Calculated properties

NbTaB2 in Pmc21 by PBEsol -> energy of formation -0.86 eV/atom